Simulation summary

r2SCAN+rVV10 predicts that As2 Cs1 Te1 (P2₁/m) has a calculated spin-orbit-corrected direct band-gap energy of 1.31 eV.